compound & symmetry & case & measured & method & remark & result \\
\hline
Sc$_2$FeSi$_2$ & Immm & - & - & vdW-DF-cx & doubtful: it includes the strain energy of another functional's geometry & ΔE$_f$ -0.77 eV atom⁻¹ \\
SnZnCu$_2$S$_4$ & I$\bar{4}$2m & +2.25% [110] uniaxial strain & - & MACE-MPA-0+D3(BJ) (machine-learned potential) & - & E$_{strained}$ − E$_{unstrained}$ 2.307 meV/atom; stress along the uniaxial loading direction (positive for tension) 1.669 GPa \\
UAg$_2$O$_4$ & Cmmm & - & - & DFT-PBEsol & - & calculated minimum direct band gap 0.631 eV \\
TiLi$_2$Na$_2$S$_2$O$_2$ & C2/m & - & - & DFT-PBEsol & - & median optical transition energy 4.209 eV \\
C$_2$H$_6$Zn & P2$_1$/c & lattice parameters set to C$_2$H$_6$Cd values & - & HSE06+D3 & - & electron effective mass m* 0.64 m0 \\
PtAg3 & P63/mmc & started as P63/mmc & - & r2SCAN+SOC & - & ΔE$_f$ 0.14 eV atom⁻¹ \\
AlGa$_7$S$_8$ & P3m1 & - & - & HSE06+D3(BJ) & - & ΔE$_f$ -0.87 eV atom⁻¹ \\
SbB7P6As2 & P3m1 & - & - & HSEsol & - & density of states N(E) averaged over approximately E$_F$ ± 0.4 eV 0.050 states/eV per atom \\
Pd$_5$Mn & Amm2 & +1.5% [100] uniaxial strain & - & DFT-PBEsol & - & density of states N(E) averaged over approximately E$_F$ ± 0.4 eV 1.280 states/eV per atom; E$_{strained}$ − E$_{unstrained}$ 1.927 meV/atom; stress along the uniaxial loading direction (positive for tension) 2.926 GPa \\
Sc4C3 & I-43d & -1.6% biaxial strain in the (110) plane & - & DFT-r2SCAN & - & calculated minimum direct band gap 0.482 eV \\
AlCu$_5$Ni$_6$ & Immm & +1% [010] uniaxial strain & - & EAM (force field) & - & E$_{strained}$ − E$_{unstrained}$ 0.324 meV/atom; stress along the uniaxial loading direction (positive for tension) 0.885 GPa \\
PdGa & Pnma & - & - & DFT-r2SCAN & doubtful: it relaxed to a cell whose proportions differ from the given one's by over 8% & power reflection coefficient at 589 nm 56.22 %; 589 nm refractive index 1.808; optical constant k at λ = 589 nm 2.939; 193 nm refractive index 1.444; optical constant k at λ = 193 nm 1.964 \\
β-Nb2C & P-31m & +2.25% shear strain between [11-20] and [1-100] & unstrained NbC0.5 (alloy, orthorhombic): band gap 0 eV (a metal, no gap) & DFT-HSE06 & - & calculated electronic band gap 0.00 eV \\
Ti2NbSb & Ama2 & -0.75% biaxial strain in the (001) plane & - & WC & - & density of states N(E) averaged over approximately E$_F$ ± 0.2 eV 1.384 states/eV per atom \\
CaS$_2$C$_2$O$_6$H$_6$ & R$\bar{3}$ & lattice parameters set to CaS$_2$C$_2$O$_6$F$_6$ values & - & SOGGA & - & electron effective mass m* 0.90 m0 \\
InLuSr$_2$Te$_4$ & P2/m & at p = 2 GPa & - & DFT-r2SCAN & - & a-axis lattice constant 7.678 Å; b 4.524 Å; cell parameter along the c axis 8.087 Å; volumetric mass density 6.087 g/cm^3; mean nearest-neighbour distance 3.129 Å; minimum distance from In to its nearest neighbors 3.201 Å \\
CdF2 & Pnma & +3% biaxial strain in the (010) plane & - & SevenNet-l3i5+D3(BJ) (machine-learned potential) & - & E$_{strained}$ − E$_{unstrained}$ 8.574 meV/atom; half-trace of the in-plane stress tensor (compression negative) 3.599 GPa \\
ZnCd$_2$MgSe$_4$ & P1 & - & - & DFT-PBEsol & - & electron effective mass m* 0.10 m0 \\
Zr$_2$SeS & Ama2 & - & - & DFT-PBEsol & - & ΔE$_f$ -1.45 eV atom⁻¹ \\
C18H8N4O2 & C2/m & - & - & DD-PBE0 & - & calculated minimum direct band gap 3.699 eV \\
Ga$_2$Y$_2$Se & R$\bar{3}$m & -1.5% isotropic strain within the (0001) plane & - & PET-MAD-S 1.6 (machine-learned potential) & - & atomic volume 21.9 Å3/atom \\
Al$_3$Pd$_4$La$_2$Si & P$\bar{4}$m2 & lattice parameters set to La$_2$Pd$_4$Ga$_3$Si values & - & r2SCAN+SOC & doubtful & density of states N(E) averaged over approximately E$_F$ ± 0.2 eV 0.565 states/eV per atom \\
CaNi3CuB & P6/mmm & - & - & SevenNet-0 (machine-learned potential) & - & second-order elastic constant C$_{44}$ 46.72 GPa; isotropic Poisson ratio (VRH) 0.335; isotropic aggregate V$_P$ 5.425 km s⁻¹; shear sound speed (polycrystalline) 2.705 km s⁻¹; Debye temperature Θ$_D$ from the average sound velocity 384.7 K \\
CuPd$_2$Hf & P4/mmm & - & - & LAK & - & ΔE$_f$ -0.40 eV atom⁻¹ \\